DFT results

Sr3RaF8 (Pm-3m, no. 221); r2SCAN; mean electron mass 0.53 m_e
CoSnF6 (R-3); r2SCAN+U; mean electron mass 0.62 m_e
MgTeF6 (R-3, no. 148); r2SCAN; mean electron mass 1.50 m_e
SbH4PO4F6 (C2/c, no. 15); r2SCAN+rVV10; mean electron mass 0.94 m_e